First-principles data

According to HSE06 at r2SCAN's lattice, a N interstitial defect neighboring a N interstitial defect in 4H-SiC (4H, q = 0, C1 defect symmetry) has a minimum N-C bond distance at the defect site of 1.428 Å and a length of the 2nd shortest N–C bond at the defect center of 1.452 Å. At the HSE06 on r2SCAN geometries level, a Zn atom (neighbours O at 1.88, 1.99 and 2.05 Å; H at 1.66 Å; nearest metal In at 3.01 Å; 1.66 Å from the defect) at an O vacancy holding one H (charge +1; as H on metal; the missing O was bonded to 3 In and 1 Zn; nearest metals Zn at 1.8 Å, In at 2.1 Å, In at 2.4 Å, In at 2.5 Å and Ga at 3.6 Å) in amorphous InGaZnO4 (remark: such values missed their lab check; a learned potential made the glass) shows a ⁶⁷Zn quadrupolar coupling constant C_Q of -21.6 MHz and a η_Q of 0.73. According to DD-PBE0 on HSE06 geometries, Si on N's site next to interstitial O in β-Si3N4 in P63/m (charge 0, spin 1/2, on the N site with 3 Si at a mean 1.74 Å, about C1 symmetry, nucleus: O with 2 Si at 1.63 to 1.65 Å, part of the defect, 2.8 Å from the atom with the most spin) (remark: this charge is never the stable one) has a ¹⁷O hyperfine coupling (A_xx + A_yy + A_zz)/3 of -18.7 MHz, a ¹⁷O anisotropic HFCC A_aniso (A∥ = A_iso + 2A_aniso) of -6.53 MHz, an electric quadrupole interaction constant eQV_zz/h of O-17 of -5.47 MHz and a N↑ − N↓ in the atom's Voronoi cell of 0.045 electrons. At the ωB97M-V//ωB97X-D3(BJ) level, gaseous GaMeBr2 (name: dibromo(methyl)gallium) shows a Ga 4p contribution to the orbital occupied by the extra electron at the optimized anion geometry of 30 %, a Ga 4s contribution to the orbital occupied by the extra electron at the optimized anion geometry of 28 %, a Br 4p contribution to the orbital occupied by the extra electron at the optimized anion geometry of 20 %, a C 2p contribution to the orbital occupied by the extra electron at the optimized anion geometry of 9 %, a proportion of the added electron's orbital lying outside the occupied shells of the free atoms at the optimized anion geometry of 8 % and a r_rms of the extra electron's orbital in the relaxed anion of 2.2 Å. According to r2SCAN ΔSCF on HSE06 geometries, an N atom (bonded to 1 H at 1.01 Å and 2 Si at 1.72 to 1.74 Å; 3.6 Å into the amorphous Si3N4 from the interface) in a stack of model 2 of the SiO2/Si3N4 interface (remark: atoms' shifts narrowly missed their lab check; one small model of the interface) has a N 1s binding energy shift relative to the average inside the amorphous Si3N4 of 0.26 eV. At the HSE06 level, the W_S defect in freestanding single-layer 2H-WS2 at −2% biaxial strain (remark: the same atoms are lower as another defect; not checked against measurements) shows a defect formation energy (DFE) at q = 0 vs. W(bcc) and S(α) of 6.66 eV, a formation energy at q = 0 under tungsten-rich conditions of 5.31 eV and a formation energy at q = 0 under sulfur-rich conditions of 9.36 eV. According to PBEsol, Hf0.5Zr0.5O2 + 6.25 at.% Ge (cation basis), orthorhombic Pbca, antipolar (in-plane lattice fixed to the polar phase's (001) plane at 0% biaxial strain, most stable orientation of this phase, one Hf15Zr15Ge2O64 special quasirandom structure) (remark: not checked against measurements) has a calculated bandgap energy (counting any defect levels) of 3.3 eV. According to rev-vdW-DF2, the dissociation of cyclo[CH2CH2CHCHCH]* into CpH* and H* on the Rh(111) surface (remark: not checked against measurements) has a ΔE of reaction with adsorbates at infinite separation of -0.40 eV. At the r2SCAN-D4//ωB97X-D3(BJ) level, the gas-phase dissociation GaMe2(NEt2) → GaMe2 + NEt2 (remark: not checked against measurements) shows a ΔE_diss(0 K) of 3.13 eV. At the HSE06 on r2SCAN geometries level, an O atom (bonded to 1 Ga and 3 Zn; 2.85 Å from the defect) at interstitial H (charge +1; as a hydroxyl; nearest metals Zn at 2.4 Å, Zn at 2.4 Å, Zn at 2.6 Å, Zn at 2.8 Å and Zn at 2.8 Å) in amorphous Ga-Zn oxide (Ga:Zn = 1:5) (remark: such values missed their lab check; a learned potential made the glass; includes a lasting rearrangement of the glass) shows a ¹⁷O C_Q of -2.46 MHz. At the HSE06 on r2SCAN+rVV10 geometries level, polar orthorhombic (Pca21) HfO2 (film constrained in plane to the (001) net of the polar phase, biaxially strained by +3%, in its own energetically favored orientation) (remark: not checked against measurements) shows a ΔE vs. polar Pca21 film of -20.0 meV per formula unit. At the transition-state theory on optB88-vdW//r2SCAN+rVV10 level, SiH3(NSi2H6) adsorbed on a full inhibitor layer of (dimethylamino)trimethylsilane (bound by SiMe3(NMe2) → SiC5H14N* + ½ H2; 2.0 per nm²) on clean W(110) (1.48 nm² supercell, gas pressure 10 Pa) (remark: not checked against measurements; the inhibitors move aside, over an unknown barrier; with estimated vibrations) shows a lg θ_eq for molecular adsorption at 250 °C, with no reactions considered of 0.0. At the PBE0-D3(BJ)//ωB97X-D3(BJ) level, the gas-phase dissociative ionization e⁻ + SnCl4(thf) → SnCl4 + THF⁺ + 2 e⁻ (thf: tetrahydrofuran) (remark: not checked against measurements) shows a reaction threshold energy from thermochemistry at 0 K of 9.56 eV. According to r2SCAN+rVV10, monoclinic (P21/c) Hf0.5Zr0.5O2 with Ga on 6.25% of the cation sites and compensating vacancies on 1.56% of the O sites (clamped to the polar phase's (001) plane at -2% biaxial strain, in its own lowest orientation, one quasi-random Hf15Zr15Ga2O63 cell) (remark: not checked against measurements) has an average low-frequency dielectric constant at constant strain of 17.8, an ε_⊥ at constant strain (long axis ∥ film normal, twofold axis in the film plane) of 15.6, a one third of the trace of the optical dielectric tensor of 4.71, a minimum principal static dielectric constant (clamped, constant strain) of 15.1, an ε_2^S (static, ε_1^S ≤ ε_2^S ≤ ε_3^S, principal values) of 18.7 and an ε_max^S (static, largest principal value) of 19.7. According to PBE0-D4//rev-vdW-DF2, gaseous AlC9H19N2 in the saturated vapor over solid Al2(C7H13N2)2(Me)4 (C7H13N2 has SMILES CC(C)[N-]C1=NCCC1) (molecular crystal, space group P21/c, Z = 2 in the primitive cell) (remark: the same calculation in rev-vdW-DF2 missed its lab check on differences between like compounds; melting and decomposition are ignored; this method overstates metal-organics' vapor pressures, on average over tenfold) has a mole fraction at the temperature giving a vapor pressure of 1 Torr of 0.97. According to r2SCAN on r2SCAN+rVV10 geometries, a C atom (in C12H15HfS; bonded to H, 2 C and Hf; one of 8 alike) of the adsorbed product of the step O-Hf(MeCp)2(OMe)* + H2S → O-Hf(MeCp)2(SH)* + MeOH (earlier: Hf(MeCp)2Me(OMe) binds at O-H and loses Me as CH4) on α-cristobalite SiO2(101) with 4.9 Q³ silanols/nm² (adsorbed at an areal density of 0.61/nm²) (remark: the product may have lower forms) has an atoms-in-molecules (AIM) charge on C in the ground state of -0.22 e, an atoms-in-molecules (AIM) charge on C with the core vacancy present and its charge counted of -1.29 e, a ΔN_Bader of the adsorbate (core-hole state minus ground state, overestimates charge transfer) of 0.08 and a range (max − min) of C 1s shifts over like atoms in the initial-state approximation of 0.33 eV. According to r2SCAN+rVV10, EtOH adsorbed on Si(100)-(2×1), with one F on each dimer atom (molecular adsorbate, areal density 0.85 nm⁻²) (remark: not checked against measurements) has an adsorption energy (negative if bound) of -0.64 eV. At the r2SCAN+rVV10 level, a C atom (in C10H9Co2O4; bonded to C and 2 Co, and to 2 Ru of the surface) of reacted dicobalt hexacarbonyl tert-butylacetylene (split into C10H9Co2O4 (on Al and Ru), 2 × CO (on Ru) and H (on Ru)) on clean RuAl(110) (adsorbed at an areal density of 1.00/nm²) (remark: other products may be lower) shows a r(C-C) of 1.36 Å, a length of the shortest carbon–cobalt bond of 2.07 Å, a length of the longest carbon–cobalt bond of 2.08 Å, a shortest C–Ru bond length to the surface of 2.00 Å, a longest C–Ru bond length to the surface of 2.09 Å and a vertical offset Δz from the highest non-H atom of the pre-adsorption surface of 1.5 Å. At the r2SCAN+rVV10 level, one Ne atom on free-standing monolayer 1H-WS2 with two S vacancies, one in each face and as close as they can be (at the saddle point for passage through the sheet) (remark: bonds of the sheet break open; new bonds form within the sheet; within the noise) shows an imag. freq. along the path (fixed sheet) of 52 1/cm. According to r2SCAN+rVV10, COS on H-covered Ru(0001) (θ_H = 1 ML, fcc hollows) (molecular adsorbate, areal density 0.99 nm⁻²) (remark: partly dissociated, with a bond stretched by over 18%; at best metastable, as a reacted form is lower in r2SCAN+rVV10) has a net atoms-in-molecules (Bader) charge on the adsorbate of -0.42 e and an adsorption-induced work function change of 0.34 eV. At the r2SCAN level, Sb on a lattice site in Ir (remark: the same calculation in PBEsol missed its lab check) shows a relaxation volume of 5.0 Å³, a biaxial strain coefficient of the formation energy, (111) plane, tensile strain positive of -176 meV/% and a dE_f/dε (uniaxial stress ∥ [100], tensile ε > 0) of -52 meV/%. According to r2SCAN+rVV10, the reaction [C4H12NSi]* + Mo(MeCp)(CO)2(NO) → [C4H12NSi]Mo(MeCp)(CO)(NO)* + CO (Mo(MeCp)(CO)2(NO) = dicarbonyl(methylcyclopentadienyl)(nitrosyl)molybdenum) at a full inhibitor layer of bis(dimethylamino)dimethylsilane (bound by SiMe2(NMe2)2 + H* → SiC4H12N* + C2H7N; 1.8 per nm²), less one molecule per cell, on a-Al2O3 with a surface OH coverage of 7.2 per nm² (1.11 nm² periodic slab model) (remark: not checked against measurements; an unconfirmed saddle; one patch of a glass that a learned potential made; the slab has a lower form) has an energy of the transition state with respect to the separated reactants of 1.07 eV and an activation energy from the adsorbed state of 2.14 eV. At the PBEsol + Landauer transport level, the (102) twin boundary of C54-structured TiSi2 (in the a<b<c setting) (remark: the same calculation in r2SCAN missed its lab check on pure metals' clean boundaries) shows a resistance–area product (RA) of 1.69 fΩ m², a 1 − T̄ (T̄ = mean electron transmission probability) of 50.8 % and a Landauer–Büttiker conductance per unit area of 0.2996 ×10¹⁵ S/m². At the HISS level, the fluorine-on-oxygen substitutional defect in amorphous indium-gallium-zinc oxide (In:Ga:Zn molar ratio of 3:1:2) (where the removed O had bonds to Ga (1.85 Å), Zn (2.02 and 2.05 Å) and In (2.11 Å)) (remark: a learned potential made the glass; not checked against measurements; one site in one model; the ion has left its site, so it's more like an interstitial near a neutral vacancy; includes a lasting rearrangement of the glass) shows a transition level (+/−) below E_c of -0.58 eV. At the r2SCAN-D4//ωB97X-D3(BJ) level, the gas-phase dissociation Fe(CO)3(PH3) → Fe(CO)3 + PH3 (remark: not checked against measurements; a ground state's spin is unsure) shows a ΔE_diss(0 K) of 1.32 eV. At the transition-state theory on rev-vdW-DF2//r2SCAN+rVV10 level, the etch step CH3F(g) → CH3 (on 1 O) + F (on 1 Zr) (CH3F breaking its C-F bond) on bare monoclinic ZrO2(-111) (1.33 nm² cell) (remark: not checked against measurements) shows a log10 r (r in s⁻¹ per free site) from the gas phase at 1 Torr, 25 °C of -12.7, a log10 r (r in s⁻¹ per free site) from the gas phase at 1 Torr, 250 °C of -6.6, a log10 r (r in s⁻¹ per free site) from the gas phase at 1 Torr, 600 °C of -3.1, a log10(k/s⁻¹) from the adsorbed state at 25 °C of -11.3, a log10(k/s⁻¹) from the adsorbed state at 250 °C of -1.3 and a log10(k/s⁻¹) from the adsorbed state at 600 °C of 4.1. At the transition-state theory on ωB97M-V//r2SCAN+rVV10 level, the reaction [C5H13O2Si]* + Ru(tmm)(CO)3 → [C5H13O2Si]Ru(tmm)(CO)2* + CO (Ru(tmm)(CO)3 = tricarbonyl(trimethylenemethane)ruthenium) at a full inhibitor layer of trimethoxy(propyl)silane (bound by Si(nPr)(OMe)3 + H* → SiC5H13O2* + CH4O; 1.6 per nm²), less one molecule per cell, on a-Ta2O5 with a surface OH coverage of 4.7 per nm² (1.27 nm² supercell, gas pressure 10 Pa) (remark: not checked against measurements; an unconfirmed saddle; one patch of a glass that a learned potential made; the slab has a lower form; with estimated vibrations) shows a lg(r_net / s⁻¹) per site, competing pathways excluded, T = 150 °C of -15.2, a lg(r_net / s⁻¹) per site, competing pathways excluded, T = 250 °C of -12.5 and a lg(r_net / s⁻¹) per site, competing pathways excluded, T = 350 °C of -10.6. According to a collision-limit estimate on r2SCAN-D4//PBE0-D3(BJ), the gas-phase reaction PdCl2(cod) → PdCl2 + cod (cod: 1,5-cyclooctadiene) (remark: not checked against measurements; spin-orbit coupling is treated only roughly; the program warned about an electronic state) has a log10(k∞,max/s⁻¹) at 200 °C of -11.5, a log10(k∞,max/s⁻¹) at 300 °C of -6.1 and a log10(k∞,max/s⁻¹) at 400 °C of -2.3. At the DD-RSH-CAM level, Zn at the Ga position in alpha-Ga2O3 in R-3c, rhombohedral shows a r_min(Zn–O), charge state q = +1 of 1.91 Å, a Zn off-site displacement, q = +1 of 0.33 Å, a r_min(Zn–O), charge state q = -1 of 1.99 Å and a Zn off-site displacement, q = -1 of 0.12 Å. At the HSE06 level, Sb on Y's site in YAl3N4 in Cm (an ordered alloy, with the pure elements as reservoirs) (remark: a hybrid suits this metal reservoir poorly; not checked against measurements) shows an energy of defect formation with the Fermi level at the gap centre of 3.50 eV, a favoured charge state with the Fermi energy at the middle of the band gap of 2 e, a defect formation energy of the +2 charge state for E_F at the valence band edge of -0.24 eV, a defect formation energy of the +1 charge state for E_F at the valence band edge of 2.38 eV and a defect formation energy of the 0 charge state for E_F at the valence band edge of 5.12 eV. According to ωB97M-V//ωB97X-D3(BJ), the gas-phase dissociative electron attachment e⁻ + ZrCpH3 → ZrCpH2 + H⁻ (remark: not checked against measurements) has a reaction threshold energy from thermochemistry at 0 K of 2.33 eV. At the B3LYP-D4/C-PCM with no outer waters level, SiO2F(OH)²⁻ (aq) (tetrahedral configuration, multiplicity 1) shows a highest harmonic vibrational frequency of 3814 1/cm.